Computed values

decomposition of surface-bound COOH to surface-bound CO2 and hydrogen adatom on Mo(110); optB88-vdW//rev-vdW-DF2 (remark: the same calculation in rev-vdW-DF2 missed its lab check); activation energy (Ea) relative to the adsorbed reactant state: 0.73 eV
decomposition of surface-bound CH3NHCH2 to surface-bound CH3NHCH and hydrogen adatom on Ru(10-11); RPBE//rev-vdW-DF2; activation energy (Ea) relative to the adsorbed reactant state: 0.38 eV
reaction AlH(EtCp)* → AlH* + (EtCp)* on Al/Ni-terminated NiAl(110); RPBE//rev-vdW-DF2; activation energy (Ea) relative to the adsorbed reactant state: 1.47 eV
the reaction CH2CH* → CH2* + CH* on Al-terminated Al3Ta(110); RPBE//rev-vdW-DF2; activation energy (Ea) relative to the adsorbed reactant state: 1.53 eV
surface decomposition of SiH2I* to SiHI* + H* on the Si termination of tetragonal-phase MoSi2(112); optB88-vdW//rev-vdW-DF2 (remark: the same calculation in rev-vdW-DF2 missed its lab check); activation energy (Ea) relative to the adsorbed reactant state: 0.76 eV
the reaction SiCl3N(CH3)2* → SiCl2N(CH3)2* + Cl* on Si-terminated CoSi2(111); RPBE//rev-vdW-DF2 (remark: the reactant is unbound in this method, so this means little); activation energy (Ea) relative to the adsorbed reactant state: 1.32 eV
the reaction CH3CH(CH)NC(CH3)N* → CH3CH(C)NC(CH3)N* + H* on Co(0001); rev-vdW-DF2 (remark: this method missed its lab check); activation energy (Ea) relative to the adsorbed reactant state: 0.53 eV
decomposition of surface-bound C2H4 to surface-bound CH2CH and H on Ir(111) with 3.9 coadsorbed C atoms per nm², A = 1.03 nm²; rev-vdW-DF2 (remark: this method missed its lab check on clean surfaces' barriers; the search may have missed a lower arrangement of the layer); activation energy (Ea) relative to the adsorbed reactant state: 0.45 eV; transition-state destabilisation relative to the clean surface, both energies referenced to the gas (positive = less stable): 0.42 eV
elementary step RhCl(PF3)2* → RhCl(PF3)* + PF3* on Rh(111) at an H precoverage of 5.1 nm⁻², A = 1.57 nm²; rev-vdW-DF2 (remark: this method missed its lab check on clean surfaces' barriers; it may split as it lands); activation energy (Ea) relative to the adsorbed reactant state: 0.28 eV
CH2NCH* → CH2NC* + H* step on the Ni-terminated δ-Ni2Si(100) slab (axes b < a < c); RPBE//rev-vdW-DF2; activation energy (Ea) relative to the adsorbed reactant state: 1.10 eV
decomposition of surface-bound NH2 to surface-bound NH and hydrogen adatom on Ni(111); rev-vdW-DF2 (remark: this method missed its lab check); activation energy (Ea) relative to the adsorbed reactant state: 0.74 eV